Simulation summary

* Ag₃Y₄ [I4/mmm]: DFT-r2SCAN NN Ag–Ag separation 2.99 Å, minimum Y–Ag interatomic distance 3.06 Å
* ordered K₀.₇₅Na₀.₂₅Se [Immm]: r2SCAN+rVV10 NN Se–Se separation 2.40 Å, minimum Na–Se interatomic distance 2.84 Å, minimum K–Se interatomic distance 3.30 Å
* Sc3Co2In3 [Immm]: DFT-r2SCAN minimum Sc–Co interatomic distance 2.65 Å, minimum Co–In interatomic distance 2.66 Å, minimum Sc–In interatomic distance 3.10 Å
* EuMg2Si2 [I4/mmm]: DFT-r2SCAN NN Si–Si separation 2.39 Å, minimum Mg–Si interatomic distance 2.72 Å, minimum Eu–Si interatomic distance 3.32 Å
* ordered KI₀.₅Br₀.₅ [R-3m]: r2SCAN+rVV10 minimum K–Br interatomic distance 3.31 Å, minimum K–I interatomic distance 3.47 Å
* NbCuGa2 [P4/mmm]: DFT-r2SCAN minimum Cu–Ga interatomic distance 2.73 Å, minimum Nb–Ga interatomic distance 2.73 Å
* K5NaCl6 [C2/m]: r2SCAN+rVV10 minimum Na–Cl interatomic distance 2.92 Å, minimum K–Cl interatomic distance 3.06 Å
* VRhGe [Pnma]: DFT-r2SCAN minimum Rh–Ge interatomic distance 2.44 Å, minimum V–Ge interatomic distance 2.65 Å
* Ba4PuO5 [I4]: DFT-r2SCAN minimum Pu–O interatomic distance 2.21 Å, minimum Ba–O interatomic distance 2.69 Å
* D03 Mg₃Pr: DFT-r2SCAN NN Mg–Mg separation 3.22 Å, minimum Pr–Mg interatomic distance 3.22 Å
* MnKF₃ [I4/mcm]: r2SCAN+U minimum Mn–F interatomic distance 2.10 Å, minimum K–F interatomic distance 2.76 Å
* TlCaMnCl6 [P-3]: r2SCAN+U+rVV10 minimum Mn–Cl interatomic distance 2.41 Å, minimum Tl–Cl interatomic distance 2.64 Å, minimum Ca–Cl interatomic distance 2.65 Å
* ZrTb₂Na₂Se₆ [C2/m]: r2SCAN+rVV10 minimum Zr–Se interatomic distance 2.71 Å, minimum Tb–Se interatomic distance 2.85 Å, minimum Na–Se interatomic distance 2.96 Å
* AuPt₂Y₅ [I4/mcm]: DFT-r2SCAN minimum Y–Pt interatomic distance 2.90 Å, minimum Y–Au interatomic distance 3.25 Å
* HfNi3P2 [C2/m]: DFT-r2SCAN minimum Ni–P interatomic distance 2.13 Å, minimum Hf–P interatomic distance 2.73 Å, minimum Hf–Ni interatomic distance 2.74 Å
* UKCsSe₄ [Cmcm]: r2SCAN+rVV10 minimum U–Se interatomic distance 2.58 Å, minimum Cs–Se interatomic distance 3.48 Å, minimum K–Se interatomic distance 3.51 Å
* Y₄La [Cmmm]: DFT-r2SCAN NN Y–Y separation 3.26 Å, minimum La–Y interatomic distance 3.44 Å
* Ni₃Mn₂VP₆O₂₄ [R3]: r2SCAN+U minimum P–O interatomic distance 1.49 Å, minimum V–O interatomic distance 1.78 Å, minimum Ni–O interatomic distance 1.92 Å, minimum Mn–O interatomic distance 2.07 Å
* RhMg₂ [Pnma]: DFT-r2SCAN minimum Mg–Rh interatomic distance 2.65 Å
* TiIn₂TlBr₆ [P-1]: r2SCAN+U+rVV10 minimum Ti–Br interatomic distance 2.56 Å, minimum In–Br interatomic distance 3.12 Å, minimum Tl–Br interatomic distance 3.24 Å
* Ba2Au6Ge [P-3m1]: DFT-r2SCAN minimum Au–Ge interatomic distance 2.75 Å, minimum Ba–Au interatomic distance 3.33 Å
* MoTa₅ [P4/mmm]: DFT-r2SCAN minimum Ta–Mo interatomic distance 2.79 Å, NN Ta–Ta separation 2.84 Å
* AuIr₂Mg₃La₃ [P-62m]: DFT-r2SCAN minimum Mg–Au interatomic distance 2.78 Å, minimum Mg–Ir interatomic distance 2.95 Å, minimum La–Ir interatomic distance 3.08 Å
* Sn₃InRh₄La₂ [P-4m2]: DFT-r2SCAN minimum Rh–Sn interatomic distance 2.58 Å, minimum Rh–In interatomic distance 2.68 Å, minimum La–Rh interatomic distance 3.43 Å
* K6HgSe4 [P63mc]: r2SCAN+rVV10 minimum Hg–Se interatomic distance 2.71 Å, minimum K–Se interatomic distance 3.18 Å
* Fe₁₇Sc₂C₂ [C2/m]: DFT-r2SCAN minimum Fe–C interatomic distance 1.87 Å, NN Fe–Fe separation 2.41 Å, minimum Sc–C interatomic distance 2.44 Å
* MoLaBO₆ [P2₁]: DFT-r2SCAN minimum B–O interatomic distance 1.33 Å, minimum Mo–O interatomic distance 1.75 Å, minimum La–O interatomic distance 2.44 Å
* AlZn₂PtY₄ [R-3m]: DFT-r2SCAN minimum Y–Pt interatomic distance 2.94 Å, minimum Y–Zn interatomic distance 2.99 Å, minimum Y–Al interatomic distance 3.12 Å
* AlPt₂YSi [P4/nmm]: DFT-r2SCAN minimum Pt–Si interatomic distance 2.34 Å, minimum Pt–Al interatomic distance 2.53 Å, minimum Y–Pt interatomic distance 3.15 Å
* CeCd [P4/mmm]: DFT-r2SCAN minimum Ce–Cd interatomic distance 3.37 Å
* Pa₆P₂Te₃S [C2/m]: r2SCAN+rVV10 minimum Pa–S interatomic distance 2.72 Å, minimum Pa–P interatomic distance 2.73 Å, minimum Pa–Te interatomic distance 3.13 Å
* In₃TaTi₆ [P2₁/m]: DFT-r2SCAN minimum Ti–Ta interatomic distance 2.75 Å, NN Ti–Ti separation 2.79 Å, minimum Ti–In interatomic distance 2.82 Å